{"formula": "amorphous InGaZnO4 of low density (5.53 g/cm³)", "case": "Ga atom (bonded to 5 O; 3.86 Å from the defect) at interstitial H (charge -1; as H on metal; nearest metals Ga at 1.7 Å, Zn at 1.8 Å, Zn at 2.1 Å, Zn at 3.3 Å and Ga at 3.7 Å)", "xc": "r2SCAN", "remark": "not checked against measurements; a learned potential made the glass; usually not the lowest form at this charge; includes a lasting rearrangement of the glass; without the cell's charged background, about 0.2 eV higher per unit of positive charge; with the core hole its sign may differ", "initial-state Ga 1s binding-energy shift (relative to its element's mean in the defect-free film) [eV]": -0.09, "initial-state Ga 1s binding-energy shift (relative to the same atom without the defect) [eV]": -0.07}